Re3MoTe2Se4S2 [P1] by r²SCAN -> total magnetic moment per atom 0.0 μB/atom
VCuO4 [P-1] by r2SCAN+U -> shear modulus of elasticity 68 GPa, modulus of elasticity in tension 170 GPa
Bi7Na3K3Te14 [R-3], (01-15) surface plane by r2SCAN+rVV10 -> E_vac − E_VBM 4.8 eV
CdPbI4 [P21/c], (001) surface plane by r2SCAN+rVV10 -> surface energy per unit area 0.2 J/m^2
Mn3N [Cmcm] by r²SCAN -> formation energy -0.4 eV/atom [measured: Mn3N (phase not stated): formation enthalpy -31.2 kcal/mol, or -0.338 eV/atom (298 K)]
TaRuBa2O6 [Fm-3m], (110) surface plane by r²SCAN -> surface energy per unit area 1.3 J/m^2
Hf2Zr2TiC3N2 [C2/m] by GGA-PBEsol -> formation energy -1.3 eV/atom
GaZnRh2 [Fm-3m] by r²SCAN -> total magnetic moment per atom 0.0 μB/atom